Calculated properties

Within HSE06, SnHgSrBa in P4/mmm (1 + 1 superlattice) is found to have a density of states within about 0.4 eV of the Fermi energy of 0.441 states/eV per atom.
Ga$_{2}$Pd$_{2}$ScLa in P-3m1 was studied in vdW-DF2, where its density of states within about 0.4 eV of the Fermi energy equals 0.752 states/eV per atom.
Within HSE06, Al$_{2}$Pt$_{2}$Rh in Cmmm is found to have a density of states within about 0.4 eV of the Fermi energy of 0.179 states/eV per atom.
SnAg$_{2}$AsP in P2/m (1 + 1 superlattice) was studied in HSE06, where its density of states within about 0.4 eV of the Fermi energy equals 0.296 states/eV per atom.
Rh$_{2}$LaSi$_{2}$N in I4/mmm was studied in optB88-vdW, where its density of states within about 0.4 eV of the Fermi energy equals 0.410 states/eV per atom.
Within PBEsol, Cu$_{2}$As$_{2}$SeS in P2$_{1}$/c (2 + 2 superlattice) is found to have a density of states within about 0.4 eV of the Fermi energy of 0.134 states/eV per atom.
Ru2Ni4Al2C in P4/mmm was studied in SCAN+rVV10, where its density of states within about 0.4 eV of the Fermi energy equals 0.697 states/eV per atom.
MoTiS$_{2}$TeSe in P3m1 (1 + 1 superlattice) was studied in mBEEF, where its density of states within about 0.4 eV of the Fermi energy equals 0.343 states/eV per atom.